DFT results

## H-terminated Si(001)-(2×1), neutral Al atom on Si's site, 2.36 nm² surface cell
HSE06-D3(BJ)//r²SCAN+rVV10 results
remark: its k-points omit Γ, so the gap may be too wide
calculated gap of the thin slab with its surface states (with Al in the top atomic layer, without that site's H): 1.74 eV
highest occupied level of the slab (with Al in the top atomic layer, without that site's H, relative to vacuum): -5.15 eV
lowest unoccupied level of the slab (with Al in the top atomic layer, without that site's H, relative to vacuum): -3.41 eV